Simulation summary

Within BEEF-vdW, Heusler TiFe2Sn [Fm-3m] (remark: without LO-TO splitting) is found to have a highest-frequency Γ mode without LO–TO splitting of 262 cm⁻¹.
Within vdW-DF-cx, Bi2MoO6 [I-42m] (remark: doubtful: it includes the strain energy of another functional's geometry) is found to have an enthalpy of formation of -1.7 eV atom⁻¹.
Si5C3 [I-42m] (+3% uniaxial strain along [001], other dimensions held) was studied in hybrid DFT (HSE06), where its calculated direct band gap equals 1.033 eV.
BaCaOSe [P6_3mc, #186] was studied in hybrid DFT (HSE06), where its θD from elastic constants equals 237.0 K.
Within DFT (PBEsol), rhombohedral AlBiO3 [R3c, #161] ((11-20) biaxial strain, ε = +2.4%) (remark: without LO-TO splitting) is found to have a highest-frequency Γ mode without LO–TO splitting of 696 cm⁻¹.
Within r2SCAN+SOC, Nb2WVC4 [Cm] is found to have a DOS near EF (about ±0.2 eV) of 0.598 states/eV per atom.
K2SrOsO6 [Fm-3m] was studied in DFT (r2SCAN), where its ρ equals 4.794 g/cc, its average nearest-neighbour interatomic distance equals 2.143 angstrom, its lattice constant a equals 8.556 angstrom and its average K-site bond length (12 nearest neighbors) equals 3.039 angstrom.
Within DFT (PBEsol), InRhZn2 [I-4m2, #119] is found to have an electrical resistivity at 300 K of 24 μΩ·cm.
MgScS2 [R-3m] was studied in hybrid DFT (HSE06), where its elastic stiffness constant C13 equals 56.95 GPa, its elastic stiffness constant C33 equals 159.7 GPa, its elastic stiffness constant C44 equals 66.49 GPa, its ν_VRH equals 0.235, its polycrystalline longitudinal elastic wave velocity vl equals 7.340 km s⁻¹ and its transverse wave speed cT in a polycrystalline solid equals 4.320 km s⁻¹.
Within DFT (LDA), rock-salt ZrC [Fm-3m] (-1.5% biaxial strain in the (110) plane) is found to have a DOS near EF (about ±0.2 eV) of 0.148 states/eV per atom, an energy difference ΔE with respect to the unstrained lattice of 9.674 meV atom⁻¹ and an average in-plane stress (tensile positive) of -8.486 GPa.
Ba2CdO6W [I4/m, #87] (at 6 GPa) was studied in DFT (PBEsol), where its lowest ω_opt(Γ) (< 0 if imaginary) equals 58.89 cm⁻¹, its mean clamped-ion dielectric constant equals 4.947, its orientationally averaged refractive index in the long-wavelength limit equals 2.224 and its birefringence n∥ − n⊥ relative to the optic axis equals 0.013.
Within DFT (PBEsol), Sr3CaCu2 [P4/mmm] is found to have a calculated energy band gap of 0.0 eV.
Within DFT (r2SCAN), F6K2Zr [P-31m, #162] is found to have a ρ of 2.881 g/cc, an average nearest-neighbour interatomic distance of 2.158 angstrom, a lattice constant a of 6.157 angstrom, a lattice constant c of 4.976 angstrom and an average K-site bond length (6 nearest neighbors) of 2.638 angstrom. When F6K2Zr (phase not stated) is measured, the density is 3.48 g/cm³ (monoclinic crystal).
AuCu2Ni [R3m, #160] was studied in PET-OMat-S (machine-learned potential), where its enthalpy of formation equals 0.1 eV atom⁻¹.
Within SOGGA11, CsIrTe2 [P6_3/mmc, #194] is found to have an elastic stiffness constant C13 of 14.27 GPa, an elastic stiffness constant C33 of 41.55 GPa, an elastic stiffness constant C44 of 12.88 GPa, a ν_VRH of 0.251, a polycrystalline longitudinal elastic wave velocity vl of 2.902 km s⁻¹ and a transverse wave speed cT in a polycrystalline solid of 1.672 km s⁻¹.
F6InSbV [P3, #143] was studied in HSE12s, where its largest local magnetic moment (spin contribution) equals 2.418 μ_B.